DFT results

- Zn2SSe (R3m, No. 160), under 3 GPa: PBEsol enthalpy relative to the P3m1 structure -1.79 meV/atom